With Meep, on r²SCAN+U with the gap of G0W0 from r²SCAN, we obtain for ordered In₁.₅Ga₀.₅TiO₅ in P2₁, No. 4 (gap: G0W0, wavelength: 248, period: 100, width: 30, height: 150) a wire-grid extinction ratio at 248 nm of 14.8 dB and a wire-grid transmittance at 248 nm of 56 %.
Calculations on KNaGdTaO₅ in P4/nmm, No. 129 with Meep, on r²SCAN with the gap of HSE06 yield a wire-grid extinction ratio at 248 nm of 0.2 dB and a wire-grid transmittance at 248 nm of 99 %.
Calculations on BaRhPb in C2/m, No. 12 with Meep, on r²SCAN+rVV10 yield a wire-grid extinction ratio at 248 nm of 21.2 dB and a wire-grid transmittance at 248 nm of 43 %.
With Meep, on r²SCAN+rVV10, we obtain for La₃SnTe₂ in C2/c, No. 15 a wire-grid extinction ratio at 248 nm of 29.2 dB and a wire-grid transmittance at 248 nm of 45 %.
With an index that was given by hand, we obtain for SrIrAs₂ in Cmcm, No. 63 (gap: HSE06, wavelength: 248, period: 100, width: 30, height: 150) (remark: with an index that was given by hand) a wire-grid extinction ratio at 248 nm of 25.3 dB, a wire-grid transmittance at 248 nm of 45 %, a film's refractive index n at 248 nm of 1.77 and a film's extinction coefficient k at 248 nm of 2.15.
With Meep, on r²SCAN+U with the gap of HSE06, we obtain for RbCrUO₆ in P2₁/c, No. 14 a wire-grid extinction ratio at 248 nm of 13.6 dB and a wire-grid transmittance at 248 nm of 61 %.
Calculations on Sr2CuIn3 in Cm with Meep, on r²SCAN yield a wire-grid extinction ratio at 248 nm of 15.2 dB and a wire-grid transmittance at 248 nm of 40 %.
Calculations on GdRhIn₂ in Cmcm, No. 63 with Meep, on r²SCAN yield a wire-grid extinction ratio at 248 nm of 25.7 dB and a wire-grid transmittance at 248 nm of 46 %.